DFT results

[vdW-DF-C09] V2TaNbO8 in Pm, no spin: computed bandgap energy = 0.00 eV
[SevenNet-0 (machine-learned potential)] HfMo3N4 in P2/m, #10: lowest zone-center optical phonon frequency (negative if imaginary) = -105.5 cm⁻¹
[SevenNet-l3i5 (machine-learned potential)] Bi2RuScO6 in P4/mmm, #123 (remark: without LO-TO splitting): highest Γ-point phonon frequency = 775 cm⁻¹
[PET-OMat-S+D3(BJ) (machine-learned potential)] KBaI3 in P4/mbm, #127: mean atomic volume = 53.4 Å³/atom
[MACE-MPA-0 (machine-learned potential)] ordered Al0.5In0.5GaO3 in R3, #146: ΔE_f = -2.19 eV atom⁻¹
[WC] WP in Fm-3m, #225, under 10 GPa pressure: average DOS within approximately ±0.2 eV of the Fermi level = 1.004 states/eV per atom
[LAK] TaPd in P4/nmm: ΔE_f = -0.31 eV atom⁻¹
[GGA-PBEsol] Si2GeO6 in C2 (remark: doubtful): average nearest-neighbor distance at the 4-coordinate Ge site = 1.741 Å
[r²SCAN] TaCo in Pm-3m, #221 (remark: not the ground state): bulk elastic modulus = 220 GPa
[MACE-MPA-0 (machine-learned potential)] ordered Hf0.25Zr0.75O2 in C2/m, #12: mean atomic volume = 11.3 Å³/atom
[GGA-PBEsol] MoAl12 in Im-3, #204, uniaxial [111] strain of -3%: average DOS within approximately ±0.4 eV of the Fermi level = 0.315 states/eV per atom, elastic strain energy = 5.957 meV atom⁻¹, uniaxial normal stress (compression negative) = -3.789 GPa
[PBE+D3(BJ)] SbI3Cl8 in P-1, #2, uniaxial [100] strain of -0.5% (remark: doubtful): low-frequency dielectric constant = 7.3
[GFN1-xTB (tight binding)] WMoS4 in P-6m2, at 3 GPa: mean atomic volume = 16.5 Å³/atom
[GGA-PBEsol] B4N3P in Cm, #8, (001) biaxial strain, ε = +0.75%: lowest zone-center optical phonon frequency (negative if imaginary) = 290.4 cm⁻¹, mean high-frequency relative permittivity = 6.744, static refractive index n(0) averaged over directions = 2.597
[PBE+D3(BJ)] 2H-SnS2 in P-3m1, -0.5% biaxial strain in the (0001) plane: lowest zone-center optical phonon frequency (negative if imaginary) = 203.0 cm⁻¹
[GGA-PBE] WNiSi4 in C2/m, #12: ΔE_f = -0.18 eV atom⁻¹